DFT-r2SCAN run on orthorhombic GdO₃Ti, (010) facet finished: surface energy σ = 1.55 J/m2
DFT-r2SCAN run on BiGe₂Zr₄ (Cmce), (100) facet finished: surface energy σ = 0.65 J/m2
DFT-r2SCAN run on Mg2ZnF6 (P42/mnm), (100) surface finished: surface energy σ = 0.80 J/m2
r2SCAN+rVV10 run on Ba₅Hg₃O (P4/mmm), (111) facet finished: surface energy σ = 0.53 J/m2
DFT-r2SCAN run on Si₉Sn (C2/m), (001) facet finished: surface energy σ = 1.40 J/m2
DFT-r2SCAN run on AgAlGaKO₄ (Pc), (011) facet (remark: may be polar) finished: surface energy σ = 1.02 J/m2
DFT-r2SCAN run on NbTc₄Ti₃ (I4/mmm), (102) facet finished: surface energy σ = 2.97 J/m2
DFT-r2SCAN run on Nd₇O₂₄Ru₈Th (Pm), (011) facet finished: surface energy σ = 1.46 J/m2